{"compound": "La3Ga2", "space_group": "I4/mmm, no. 139", "method": "GGA-PBEsol", "density of states within about 0.2 eV of the Fermi level [states/eV per atom]": 1.056, "Drude plasma energy (mean over directions) [eV]": 4.396, "Drude plasma energy (in the basal plane) [eV]": 4.910, "Drude plasma energy (along c) [eV]": 3.126, "resistivity times mean free path, ρλ (mean over directions) [10⁻¹⁶ Ω m²]": 11.79, "resistivity times mean free path, ρλ (in the basal plane) [10⁻¹⁶ Ω m²]": 9.391}
{"compound": "CaIrSn", "space_group": "P4/nmm, no. 129", "system": "under biaxial strain of +1.5% in the (001) plane", "method": "optB86b-vdW", "density of states within about 0.2 eV of the Fermi level [states/eV per atom]": 0.522}
{"compound": "Zr3CuZn2", "space_group": "P4mm, no. 99", "method": "LDA", "density of states within about 0.2 eV of the Fermi level [states/eV per atom]": 0.742}
{"compound": "C15 LaCo2", "space_group": "Fd-3m, no. 227", "method": "GGA-PBEsol", "density of states within about 0.2 eV of the Fermi level [states/eV per atom]": 1.243, "spin polarisation near the Fermi level [%]": -36.64, "largest spin moment on one atom [μB]": 0.285}
{"compound": "W", "space_group": "Pm-3n", "system": "+1.5% biaxial strain in the (001) plane", "method": "r2SCAN+rVV10", "density of states within about 0.2 eV of the Fermi level [states/eV per atom]": 0.292, "energy relative to the unstrained cell [meV/atom]": 15.60, "mean in-plane stress, positive in tension [GPa]": 10.22}
{"compound": "Sn5C", "space_group": "P3m1, no. 156", "method": "LDA", "density of states within about 0.2 eV of the Fermi level [states/eV per atom]": 0.210}
{"compound": "V2MoRu", "space_group": "Fm-3m", "method": "GGA-PBEsol", "density of states within about 0.2 eV of the Fermi level [states/eV per atom]": 0.531, "shear modulus (Hill average) [GPa]": 126.9, "Young's modulus (Hill average) [GPa]": 328.4, "elastic constant C11 [GPa]": 503.9, "elastic constant C12 [GPa]": 146.0, "elastic constant C44 [GPa]": 100.6}
{"compound": "orthorhombic WP", "method": "HSE", "density of states within about 0.2 eV of the Fermi level [states/eV per atom]": 0.287}
{"compound": "Ta2Ag", "space_group": "P4/nmm", "system": "on the lattice of Ta2Pd", "method": "GGA-PBEsol", "density of states within about 0.2 eV of the Fermi level [states/eV per atom]": 0.620}
{"compound": "CaSr3Zn2", "space_group": "P4mm", "system": "on the lattice of BaSr3Zn2", "method": "LDA", "density of states within about 0.2 eV of the Fermi level [states/eV per atom]": 0.779}
{"compound": "GeSiC", "space_group": "P3m1", "system": "at 6 GPa", "method": "PBEsol+SOC", "density of states within about 0.2 eV of the Fermi level [states/eV per atom]": 0.193}
{"compound": "HfMg", "space_group": "P4/nmm, no. 129", "method": "r2SCAN+SOC", "density of states within about 0.2 eV of the Fermi level [states/eV per atom]": 0.421, "mean Fermi velocity [10⁵ m/s]": 4.600}